BiCuF4 in Cmmm was studied in RPBE (remark: doubtful: it relaxed to a cell whose proportions differ from the given one's by over 8%), where its density of states within about 0.2 eV of the Fermi level equals 0.458 states/eV per atom and its largest spin moment on one atom equals 0.056 μB.
Ni4SiGe3 in Cm (-1.6% uniaxial strain parallel to [100]) was studied in optB88-vdW, where its density of states within about 0.2 eV of the Fermi level equals 0.372 states/eV per atom.
MoMnBa2O6 in Fm-3m (pressure: 4.5 GPa) was studied in PBEsol, where its net moment equals 0.39 μB per atom.
TiZr2HfO8 in R-3m was studied in r2SCAN, where its hole mass (harmonic mean over directions) equals 0.744 m_e.
AlInMgO4 in R3m (+2% uniaxial strain parallel to [1-100]) was studied in PBE (remark: doubtful), where its hole mass (harmonic mean over directions) equals 2.761 m_e.
Within r²SCAN+rVV10, AgPt2IrMo4 in Pmm2 is found to have an energy of formation of -0.11 eV per atom.
Cd2AsI in P3m1 was studied in PBEsol+D3(BJ) (remark: without LO-TO splitting), where its top optical phonon equals 225 cm⁻¹.
Al3Ga3In2N8 in Pm was studied in PBE (remark: doubtful: the differences between the cells may be largely numerical noise or rounding), where its mean electron mass equals 0.17 electron masses.